crystal	symmetry	system	functional	remark	result
monoclinic ZrO2	P21/c	Ir on Zr's site, charge +3, spin 2, about C1 symmetry, nucleus: Zr with 7 O at 2.04 to 2.26 Å, 3.23 Å from the atom with the most spin	r2SCAN on HSE06 geometries	not checked against measurements	quadrupole coupling eQVzz/h of ⁹¹Zr 23.7 MHz
α-aluminum oxide	R-3c	complex formed by a carbon dopant on an oxygen site and a magnesium dopant on an aluminum site, q = -1, S = 1, approximate C1 symmetry	r2SCAN on HSE06 geometries	-	net spin on all the Al atoms 0.12 electrons; net spin on all the C atoms 1.48 electrons; net spin on all the Mg atoms 0.05 electrons; net spin on all the O atoms 0.35 electrons
interstitial H near the interface of orthorhombic Hf0.5Zr0.5O2(100) on amorphous SiO2	-	6.2 Å into the orthorhombic Hf0.5Zr0.5O2 from interface 2, bonded to 1 O at charge +1, bonded to 1 Hf + 1 Zr at charge -1	DFT-HSE06	one site in one model; its depth differs with its charge	net spin moment (charge state +1) 0.00 μB; length of the H atom's shortest bond, to O (charge state +1) 0.969 Å; intrinsic atomic orbital (IAO) charge of the H atom (charge state +1) 0.36 e
2H-MoSe2	P63/mmc	Li on Mo's site, with the pure elements as reservoirs	r2SCAN+rVV10 with HSE06 band edges	not checked against measurements	formation energy with Fermi level in mid gap 3.33 eV; most stable charge with Fermi level in mid gap -1 e
Zn_3 on unpassivated Si(100) p(2×2) (buckled-dimer reconstruction)	-	lowest-energy structure found, unreacted with the surface	rev-vdW-DF2	the same calculation in r2SCAN+rVV10 missed its lab check; may include a change of the surface itself	binding energy per atom against isolated adatoms (positive if bound) 0.01 eV; energy to detach one atom as an isolated adatom 0.01 eV; energy per atom relative to the bulk metal 0.02 eV; binding energy per atom against free atoms (positive if bound) 1.08 eV
HfO2	Pca21	W on Hf's site, charge -2, spin 1, about C1 symmetry, nucleus: Hf with 7 O at 2.08 to 2.27 Å, 3.78 Å from the atom with the most spin	DD-PBE0 on HSE06 geometries	hardly checked against measurements for such a metal; this charge is never the stable one; the electron may be partly the host's own; the isotropic part lacks core polarization	isotropic ¹⁷⁷Hf hyperfine coupling a 5.78 MHz; axial ¹⁷⁷Hf hyperfine coupling b (A∥ = a + 2b) 0.40 MHz
single-layer α-In2Se3-structured In2S2Se with atomic planes S/In/S/In/Se from the bottom up	-	reversed form, fourfold metal above, in the cell of the polar form with fourfold metal below	DFT-PBEsol	not checked against measurements	energy relative to the polar form 0.10 meV per 5-atom cell; electrostatic potential step (vacuum above minus below) 1.625 V
wurtzite ZnO(10-10) hydroxylated to 3.0 terminal and 3.0 bridging OH plus 3.0 adsorbed H2O per nm²	-	Si atom (in Cl5Si2; bonded to 3 Cl and Si) of the adsorbed product of the step O-H* + Si2Cl6 → O-Si(SiCl3)Cl2* + HCl (SiCl3 = trichlorosilyl), adsorption density 0.75 nm⁻²	r2SCAN ΔSCF on r2SCAN+rVV10 geometries	not checked against measurements; the product may have lower forms	core-level Si 2p3/2 binding-energy shift (relative to Si bonded to 3 Cl and Si in gaseous Si2Cl6) -1.48 eV; initial-state part of the Si 2p3/2 shift (relative to Si bonded to 3 Cl and Si in gaseous Si2Cl6) -0.62 eV; final-state (screening) part of the Si 2p3/2 shift (relative to Si bonded to 3 Cl and Si in gaseous Si2Cl6) -0.86 eV
gas-phase protolysis of cyclopentadienylindium(I) with HI to InI + CpH	-	-	PBE0-D3(BJ)//ωB97X-D3(BJ)	the same calculation in ωB97M-V missed its lab check on activation energies	activation enthalpy at 298 K (from separated reactants, singlet path) 17.7 kJ/mol
amorphous In-Ga-O with In:Ga = 1:5	-	O atom (of a hydroxyl; neighbours Ga at 1.91 Å (which has 4 O), Ga at 1.95 Å (5 O); H at 0.992 Å; 0.99 Å from the defect) at interstitial H (charge +1; as a hydroxyl; nearest metals Ga at 2.3 Å, Ga at 2.5 Å, Ga at 2.6 Å, Ga at 2.7 Å and Ga at 2.9 Å)	LAK with a full core hole on r2SCAN geometries	such values missed their lab check; a learned potential made the glass	shift of the onset of the O K-edge absorption (relative to the same atom without the defect) 1.72 eV; shift of the centroid of the O K-edge absorption (relative to the same atom without the defect) 0.77 eV
Al4AsSb3	P-43m	rhenium dopant on an aluminum site, alloy with an ordered atomic arrangement	DFT-HSE06	-	distance from the Re atom to its nearest neighbour, As (charge 0) 2.43 Å; displacement of the Re atom from the lattice site (charge 0) 0.06 Å; distance from the Re atom to its nearest neighbour, As (charge -1) 2.53 Å; displacement of the Re atom from the lattice site (charge -1) 0.14 Å
the reaction SiF2I* → SiF2* + I* on Si-terminated HfSi(210) (axes b < c < a)	-	-	r2SCAN+rVV10//rev-vdW-DF2	not checked against measurements	reaction energy (each species adsorbed separately) 0.04 eV
amorphous Ga-Zn oxide (Ga:Zn = 1:5)	-	Zn atom (bonded to 5 O; to 4 O without the defect; 2.48 Å from the defect) at interstitial H (charge -1; as a hydroxyl; nearest metals Zn at 2.3 Å, Zn at 2.4 Å, Zn at 2.5 Å, Ga at 2.5 Å and Zn at 2.7 Å)	HSE06 on r2SCAN geometries	such values missed their lab check; a learned potential made the glass; metals trap two of the electrons, and in HSE06 such forms are almost never as stable as charge +1; includes a lasting rearrangement of the glass	quadrupole coupling C_Q of ⁶⁷Zn 14.9 MHz
β-silicon nitride	P63/m	complex formed by a carbon dopant on a silicon site and a carbon dopant on a silicon site, total magnetization (μB): 0 for q = 0, 1 for q = -1, metastable minimum for q = -1	DFT-r2SCAN	one charge is never the lowest (negative U); the pair isn't bound at some charges; such values missed their lab check	relaxation energy (charge 0, from the geometry of charge -1) 1.11 eV; Huang Rhys factor (charge 0, from the geometry of charge -1) 12; effective phonon energy (charge 0, along the 0/-1 configuration coordinate) 86 meV; relaxation energy (charge -1, from the geometry of charge 0) 0.75 eV; Huang Rhys factor (charge -1, from the geometry of charge 0) 9.1; effective phonon energy (charge -1, along the 0/-1 configuration coordinate) 73 meV
adsorbate-free Ir(111) surface	-	ordered monolayer of the alcohol C18H38O (R-OH → RO* + ½ H2, R = octadecyl), packing density 4.49 molecules/nm², 2 per supercell	r2SCAN+rVV10 on rev-vdW-DF2 geometries	not checked against measurements	work function of the uncoated surface 5.64 eV
osmium (Os)	P63/mmc	isolated 1.08 nm thick (0001) slab, 5-atomic-layer slab, ordered Cl adsorption on the top side at a coverage of 7.7 × 10¹⁴ atoms/cm², conduction along [11-20] at 300 K	PBEsol on rescaled r2SCAN geometries	not checked against measurements; the adsorbed atoms are so close that they probably repel and overlap	ballistic conductance per width 15.1 G₀/nm; ballistic conductance per cross-sectional area 1.09 ×10¹⁵ S/m²; ratio to the bulk's ballistic conductance per area 0.915; ratio to the bulk's conductivity (at the same constant relaxation time) 0.630; ratio to the clean film's ballistic conductance (along the same crystal direction) 0.681